Calculated properties

| formula | system | theory | remark | q for E<sub>VBM</sub> ≤ E<sub>F</sub> ≤ E<sub>CBM</sub> in a-InGaZnO<sub>4</sub> [e] |
|---|---|---|---|---|
| near-interfacial H_i defect in an a-HfO<sub>2</sub>/a-InGaZnO<sub>4</sub> stack | on the a-InGaZnO<sub>4</sub> side, 1.0 Å from interface 1, bonds: 1 O at charge +1, 1 In and 1 Zn at charge -1 | HISS | one site in one model; shallow levels aren't counted | 1 |
| O vacancy plus added H and F near the interface between amorphous SiO<sub>2</sub> and the amorphous InGaZnO<sub>4</sub> beneath it | 0.8 Å from interface 1 on the amorphous InGaZnO<sub>4</sub> side | r²SCAN | one site in one model; shallow levels aren't counted | 2 |
| an O vacancy with added H and F near the interface of amorphous Al2O3 on amorphous InGaZnO4 | 0.2 Å into the amorphous InGaZnO4 from interface 1 | HSE | one site in one model; shallow levels aren't counted | 2 |